Calculated properties

1. hydrogen diffusion along the Σ11 (113)[1-10] symmetric tilt grain boundary in face-centered cubic iridium: RPBE (remark: the same calculation in r2SCAN missed its lab check) energy of the substitutional H above the most stable state of H there 0.82 eV, energy of the interstitial H above the most stable state of H there 0.00 eV
2. third intermediate in the aqueous cleavage of the Si-N bond of SiF-NH at a corner of the cage Si4(NH)6, whose other corners bear H (a cluster model of silicon nitride) by F⁻, 3 further explicit waters, etchant at 1 mol/L, associative path; at this point: adduct: B3LYP-D4/C-PCM Si-N distance (bond to the leaving group) 2.030 Å
3. thermal ALD of ZrAl3 on Al-terminated D023-ZrAl3(110) from Zr(CH3O)(MeCp)2(CH3), then Al(CH3)3, then H2, doses: 10 Pa for 2 s then 100 Pa for 10 s then 100 Pa for 10 s, with 5 s purges: a mean-field microkinetic model on r2SCAN+rVV10//rev-vdW-DF2 (worse than guessing on published processes) (remark: this model missed its lab check; the model has no sink for the precursor's carbon, so any that stays limits growth; no growth of ZrAl3, with solid C favoured; that may be false, as this functional puts deposition too far uphill; the co-reactant alone keeps depositing its own metal) net Al growth per cycle (300 °C) 0.69 atoms/nm², net Zr growth per cycle (300 °C) 0.00 atoms/nm²
4. monoclinic HfO2(-111) with hydroxyl coverages of 2.3 OH/nm² (terminal) and 2.3 OH/nm² (bridging), reaction CoCp(CO)2 → Co(C5H5)(CO)* + CO (neutral ligand's displacement), slab model with a 1.31 nm² lateral cell: r2SCAN+rVV10 length of the new Co-O bond in the product 1.95 Å
5. subsurface B interstitial at the Al-terminated Al3Ti(110) surface, B: 1.4 at./nm², strongest-binding site 2.15–5 Å deep: r2SCAN+rVV10 on rescaled rev-vdW-DF2 geometries (remark: the same calculation in rev-vdW-DF2 missed its lab check on pure metals) absorption energy (B taken from gaseous BH3 minus 3/2 H2, negative if exothermic) -0.20 eV, energy relative to B on the surface -0.58 eV
6. the gas-phase dissociative electron attachment e⁻ + Mn(SiH3)(CO)4 → Mn(SiH3)(CO)3⁻ + CO: r2SCAN-D4//ωB97X-D3(BJ) (remark: not checked against measurements; the double hybrid and the other functionals disagree; a ground state's spin is unsure) thermochemical threshold energy at 0 K -0.36 eV
7. reaction Mo(PhEt)2* → Mo(PhEt)* + PhEt* on Mo(110) precovered with 4.6 O per nm², 1.75 nm² cell, PhEt: ethylbenzene: optB88-vdW//rev-vdW-DF2 (remark: the same calculation in rev-vdW-DF2 missed its lab check on clean surfaces' barriers; the path may rise further; any barrier to entering the layer is left out; only an estimate, as no saddle converged) energy of the transition state relative to the gas-phase reactant -0.94 eV
8. SnF4(001), reaction Sn* + 4 F* + 3 H2(g) → Sn vacancy + SnH3F(g) + 3 HF(g) at a top Sn atom (originally bonded to 6 F), 1.65 nm² cell: ωB97M-V//r2SCAN+rVV10 (remark: r2SCAN+rVV10 missed its lab check on which materials etch) overall reaction energy per atom removed 5.02 eV